DFT results

| Formula | Symmetry | Functional | Remark | Result |
|---|---|---|---|---|
| Mn<sub>3</sub>Si | P6<sub>3</sub>/mmc | DFT (PBEsol) | not the ground state | elastic constant C44 52.31 GPa; Poisson's ratio (Hill average) 0.354; longitudinal speed of sound in a polycrystal 6.188 km/s; transverse speed of sound in a polycrystal 2.945 km/s; elastic Debye temperature 444.4 K |
| ScAgGa | P-6m2 | MACE-MPA-0 (machine-learned potential) | - | elastic constant C44 32.65 GPa; Poisson's ratio (Hill average) 0.275; longitudinal speed of sound in a polycrystal 4.534 km/s; transverse speed of sound in a polycrystal 2.526 km/s; elastic Debye temperature 314.9 K |
| NbRb<sub>3</sub>SeTe<sub>3</sub> | R3m | DFT (PBEsol) | - | elastic constant C44 5.22 GPa |
| AgGa2PSe2 | I-4m2 | PET-OMat-S (machine-learned potential) | - | elastic constant C44 28.34 GPa; Poisson's ratio (Hill average) 0.312; longitudinal speed of sound in a polycrystal 4.204 km/s; transverse speed of sound in a polycrystal 2.199 km/s; elastic Debye temperature 253.5 K |
| Cu<sub>3</sub>FeC<sub>6</sub>N<sub>6</sub> | P-31m | MACE-MPA-0 (machine-learned potential) | - | elastic constant C44 9.92 GPa; Poisson's ratio (Hill average) 0.399; longitudinal speed of sound in a polycrystal 4.886 km/s; transverse speed of sound in a polycrystal 2.001 km/s; elastic Debye temperature 273.4 K |
| NbLaO<sub>4</sub> | I4<sub>1</sub>/amd | MACE-MPA-0 (machine-learned potential) | - | elastic constant C44 22.58 GPa; Poisson's ratio (Hill average) 0.360; longitudinal speed of sound in a polycrystal 5.445 km/s; transverse speed of sound in a polycrystal 2.544 km/s; elastic Debye temperature 332.0 K |
| Sc<sub>2</sub>YSiC | P4/mmm | MACE-MPA-0 (machine-learned potential) | - | elastic constant C44 61.79 GPa; Poisson's ratio (Hill average) 0.199; longitudinal speed of sound in a polycrystal 7.103 km/s; transverse speed of sound in a polycrystal 4.356 km/s; elastic Debye temperature 537.7 K |
| Ni<sub>3</sub>FeS<sub>4</sub> | P-43m | DFT (PBEsol) | - | elastic constant C44 23.08 GPa; largest spin moment on one atom 0.666 μB; magnetocrystalline anisotropy (positive for an easy axis) 0.000 meV/atom; magnetocrystalline anisotropy per volume (positive for an easy axis) 0.000 MJ/m³; orbital moment of the most magnetic element -0.006 μB; Poisson's ratio (Hill average) 0.278 |
| Cd3Zn5S6Te2 | P3m1 | SevenNet-0+D3(BJ) (machine-learned potential) | - | elastic constant C44 9.73 GPa; Poisson's ratio (Hill average) 0.393; longitudinal speed of sound in a polycrystal 4.067 km/s; transverse speed of sound in a polycrystal 1.711 km/s; elastic Debye temperature 200.7 K |
| AlGeTaO6 | P42nm | SevenNet-0 (machine-learned potential) | - | elastic constant C44 112.3 GPa; Poisson's ratio (Hill average) 0.271; longitudinal speed of sound in a polycrystal 7.322 km/s; transverse speed of sound in a polycrystal 4.107 km/s; elastic Debye temperature 625.4 K |
| Fe2Ni9Ge | P4/mmm | MACE-MPA-0 (machine-learned potential) | - | elastic constant C44 121.7 GPa; Poisson's ratio (Hill average) 0.301; longitudinal speed of sound in a polycrystal 6.105 km/s; transverse speed of sound in a polycrystal 3.259 km/s; elastic Debye temperature 483.7 K |
| Zn<sub>2</sub>AuTi | P4/mmm | MACE-MPA-0 (machine-learned potential) | - | elastic constant C44 73.97 GPa; Poisson's ratio (Hill average) 0.328; longitudinal speed of sound in a polycrystal 4.292 km/s; transverse speed of sound in a polycrystal 2.173 km/s; elastic Debye temperature 287.8 K |